| Crystal | Space group | Method | Remark | net magnetization [Bohr magnetons per atom] |
|---|---|---|---|---|
| CdCo3N | Pm-3m | r²SCAN | - | 0.75 |
| AlMg3CuTe5 | P1 | r²SCAN+rVV10 | - | 0.00 |
| V3Mn2Pb3O12F | P6_3/m | r²SCAN | - | 0.00 |
| TiN | - | PBEsol | - | 0.00 |
| RuCa2O6 | P4_2/mnm | r²SCAN | the magnetic order is undecided | 0.00 |
| TaHf9TlO21 | P-1 | r²SCAN | - | 0.00 |
| ilmenite-type SnTiO3 | R-3 | r²SCAN+rVV10 | - | 0.00 |
| BiAlNb6 | Pmma | r²SCAN | - | 0.00 |